DD-PBE0 on HSE06 geometries gives an interstitial C atom in monoclinic ZrO2 (charge +1, spin 1/2, about C1 symmetry, nucleus: Zr with 7 O at 2.08 to 2.24 Å and 1 C at 2.39 Å, 2.39 Å from the atom with the most spin) (remark: this charge is never the stable one; the isotropic part is numerically unsure by about 3 MHz; the isotropic part lacks core polarization) an isotropic ⁹¹Zr hyperfine coupling a of 27.2 MHz. DFT (PBEsol) predicts that the anatase polymorph of TiO2 with 1 Sc and 1 Sb incorporated substitutionally at Ti sites for every 8 formula units (lowest arrangement found, stress-free, space group Cm) (remark: not checked against measurements) has a lowest zone-center optical phonon (24-atom cell, no LO-TO splitting) of 21 cm-1 and a highest zone-center optical phonon (24-atom cell, no LO-TO splitting) of 817 cm-1. BEEF-vdW on rescaled rev-vdW-DF2 geometries predicts that inward diffusion of N at the W(110) surface (the most weakly bound atom of an adsorbed layer of 5.3 N atoms/nm² (3 per cell), with the others left on the surface, from its most stable site on the surface to that up to 2.15 Å deep) (remark: not checked against measurements) has an overall barrier (without zero-point energy) of 2.80 eV. r²SCAN+rVV10 gives tetragonal (P42/nmc) Hf0.5Zr0.5O2:Mn with Mn at a cation-site fraction of 6.25% and compensating V_O at an O-site fraction of 3.12% (stress-free, one quasi-random Hf15Zr15Mn2O62 cell) a density of 8.054 g/cm³ and an effective polar phonon frequency of 214 cm-1.